Calculated properties

[r2SCAN+rVV10] monoclinic MgRb2P2Se6 (P21/c): calculated band gap = 2.3 eV
[DFT-HSE06] monoclinic calcium lanthanum titanium oxide CaLaTi2O6 (P2): calculated band gap = 0.9 eV
[DFT-r2SCAN] Th2Ga (I4/mcm): calculated band gap = 0.0 eV
[r2SCAN+rVV10] monoclinic AuAsSe (Cm): calculated band gap = 0.0 eV
[DFT-HSE06] orthorhombic potassium americium fluoride K2AmF6 (Immm): calculated band gap = 3.6 eV
[DFT-HSE06] orthorhombic AlSBr (Pca21): calculated band gap = 5.0 eV
[DFT-HSE06] monoclinic barium vanadium fluoride BaV2F12 (C2): calculated band gap = 5.0 eV
[DFT-HSE06] monoclinic ZnRb2SeS (P21/m): calculated band gap = 2.2 eV
[DFT-HSE06] tetragonal LaLiOSe (P4/nmm): calculated band gap = 3.7 eV
[DFT-r2SCAN] tetragonal intermetallic CoPt9Sn2 (P4/mmm): calculated band gap = 0.0 eV
[DFT-r2SCAN] tetragonal intermetallic TaPd5Al2 (I4/mmm): calculated band gap = 0.0 eV
[DFT-HSE06] C18H14N2O3 (P-1): calculated band gap = 3.5 eV